DFT results

In2Ga2AsP3 (#160), 0.5 GPa by HSE → theoretical lowest direct band-gap energy E_dir 0.779 eV
VO2At (#63) by rVV10 → N(E) within ~0.2 eV of EF 0.331 states/eV per atom, degree of spin polarisation around EF 53.32 %, largest local spin magnetic moment μ_spin 0.795 Bohr magnetons
In2MnMgF6 (#225) by r²SCAN → formation energy -2.70 eV/atom
K2CdCl4 (#12) by GGA-PBEsol → G_Hill 9.15 GPa, E_VRH 23.27 GPa, highest Gamma-point phonon wavenumber of the calculated cell 236.7 cm^-1, Voigt-Reuss-Hill Poisson ratio ν_VRH 0.271, polycrystalline longitudinal sound velocity 3.147 km s⁻¹, polycrystalline transverse sound velocity 1.763 km s⁻¹
Sc3Pd2Mg (#123), in the unit cell of Sc3Pd2Zn by DFT-LDA (remark: doubtful: the average over energy may be far from the value at the Fermi level itself, and can even change the other way) → N(E) within ~0.2 eV of EF 0.730 states/eV per atom
27R-silicon carbide, +0.8% biaxial strain parallel to (0001) by HSE → theoretical band gap 2.89 eV; vs measured: unstrained SiC (phase not stated): band gap 3.23 eV (one of several polytypes)
NbTi2AlB (#123) by GGA-PBEsol → stiffness matrix element C33 350.8 GPa, stiffness matrix element C44 65.69 GPa, Voigt-Reuss-Hill Poisson ratio ν_VRH 0.246, polycrystalline longitudinal sound velocity 7.497 km s⁻¹, polycrystalline transverse sound velocity 4.352 km s⁻¹, Debye characteristic temperature from elastic data 577.5 K
SrBrI (P4/nmm) by r²SCAN → lowest optical-branch frequency at the BZ center (negative for an imaginary mode) 32.28 cm^-1, relative permittivity εr (electronic contribution, averaged over directions) 3.751, direction-averaged n(0) 1.937, birefringence n∥ − n⊥ relative to the optic axis 0.007
Mn2Sn (#139) by GGA-PBEsol (remark: without LO-TO splitting) → highest phonon wavenumber at q = 0 (without LO–TO splitting) 244 cm^-1
HfSSe (#156), 6 GPa by r²SCAN+D3(BJ) → lowest optical-branch frequency at the BZ center (negative for an imaginary mode) 25.92 cm^-1
MgYZn4 (#191) by HISS → cell volume per atom 18.7 Å^3/atom
Pb3CdSe2Te2 (#166) by GGA-PBEsol → cell volume per atom 29.1 Å^3/atom